Calculated properties

| crystal | case | theory | result |
|---|---|---|---|
| antifluorite sodium telluride | uniaxially strained by +1.6% along [110] | DFT (PBE) | strain energy 1.023 meV per atom; axial stress under uniaxial loading (tensile positive) 0.461 GPa |
| ε-dititanium nitride | - | DFT (PBEsol) | incompressibility 218 GPa |